Calculated properties

Formula; Space group; Method; Magnetization M [μB per atom]
Sr2Zn5Ga3; P4mm; r²SCAN; 0.00
MnBa2I6; P2_1/c; r2SCAN+U+rVV10; 0.00
Sn5Zn2Hg3Cu10S20; C2; HSE06; 0.00
MoN; P6_3/mmc; r²SCAN; 0.00